First-principles data

Hf2AuN (P63/mmc), Sb substituting for Au, 1 in 8 / AM05 / density of states within about 0.4 eV of the Fermi level 0.449 states/eV per atom
Hf2Zr2TaS10 (P-3m1), neutral H interstitial, 45-atom cell / rVV10 / density of states within about 0.4 eV of the Fermi level 0.316 states/eV per atom
CaMgNiGe2 (No. 119), O_i[0], 25 atoms per supercell / HSE06 / density of states within about 0.4 eV of the Fermi level 0.289 states/eV per atom
Mg2Au4Sn (No. 12), Mg_Sn[0], 42 atoms per supercell / r2SCAN / density of states within about 0.4 eV of the Fermi level 0.290 states/eV per atom
Sc4As3Te (Cmmm), Mo substituting for Sc (next to 5 As and 1 Te), 1 in 16 / r2SCAN+SOC / density of states within about 0.4 eV of the Fermi level 0.324 states/eV per atom
Sc3Cu2Ga3 (Cmcm), Sn substituting for Ga (10-fold site), 1 in 18 / HSE06 / density of states within about 0.4 eV of the Fermi level 0.407 states/eV per atom
Cu2NiIn (No. 129) / HISS / density of states within about 0.4 eV of the Fermi level 0.281 states/eV per atom
Sr2Ag (Pnma) / rev-vdW-DF2 / density of states within about 0.4 eV of the Fermi level 0.746 states/eV per atom
La4InTe3 (No. 139), V_Te[0] (site 1 of 2), 32 atoms per supercell / r2SCAN+D3(BJ) / density of states within about 0.4 eV of the Fermi level 0.533 states/eV per atom
TiAg2Al9 (No. 123) / r2SCAN+rVV10 / density of states within about 0.4 eV of the Fermi level 0.395 states/eV per atom
Ba2Mg2Au2Si3Ge (C2) / OFR2 / density of states within about 0.4 eV of the Fermi level 0.291 states/eV per atom
W2CoNi2Si4 (Imm2) / vdW-DF2 / density of states within about 0.4 eV of the Fermi level 0.592 states/eV per atom
La8Ge5Te (No. 82) / revTPSS / density of states within about 0.4 eV of the Fermi level 0.718 states/eV per atom
Sr3Ti2RuO9 (No. 65), Nb_Ti, 1 of 4 replaced / LDA / density of states within about 0.4 eV of the Fermi level 0.226 states/eV per atom / net spin moment of the cell 0.999 μB / largest spin moment on one atom 0.370 μB
Ag6Cu (No. 139), N_i[0], 35 atoms per supercell / v2-sregTM / density of states within about 0.4 eV of the Fermi level 0.283 states/eV per atom
Y4Zn3Sn (No. 166) / HSE06 / density of states within about 0.4 eV of the Fermi level 0.496 states/eV per atom
Sr2MgCu3As4 (P-4m2), Ge substituting for As (site 2 of 3), 1 in 16 / HSE06 / density of states within about 0.4 eV of the Fermi level 0.121 states/eV per atom
Ta3V2CN4 (No. 187), Va_N[0] (next to 6 Ta), 40 atoms per supercell / r2SCAN+SOC / density of states within about 0.4 eV of the Fermi level 0.337 states/eV per atom
Ca2Ni3GaSi4 (No. 21), Co_Ni (4-fold site), 1 of 9 replaced / mBEEF / density of states within about 0.4 eV of the Fermi level 0.419 states/eV per atom
black P (Cmce) / r2SCAN+D3(BJ) / density of states within about 0.4 eV of the Fermi level 0.042 states/eV per atom / shear modulus (Hill average) 23.06 GPa / Young's modulus (Hill average) 56.75 GPa / Poisson's ratio (Hill average) 0.230 [experimental value: Young's modulus 46 GPa (black phosphorus, suspended few-layer flakes 4-30 nm thick, in high vacuum, AFM nanoindentation); P (plastic crystal phase): shear modulus 1.8 GPa; P (white, I-43m): Poisson's ratio 0.335]
Ti2Sn (No. 194) / SG4 / density of states within about 0.4 eV of the Fermi level 0.941 states/eV per atom
TaCo2Al (Fm-3m), Nb substituting for Al, 1 in 8 / PBEsol / density of states within about 0.4 eV of the Fermi level 0.627 states/eV per atom / spin polarisation near the Fermi level 6.90 % / net spin moment of the cell 17.57 μB / largest spin moment on one atom 1.149 μB
Ca3Mg3In8 (No. 12), V_Mg[0] (next to 6 In and 2 Mg), 28 atoms per supercell / GAM / density of states within about 0.4 eV of the Fermi level 0.419 states/eV per atom
Ca2AgIn (Fm-3m), neutral In-on-Ag antisite, 32-atom cell / BEEF-vdW / density of states within about 0.4 eV of the Fermi level 0.624 states/eV per atom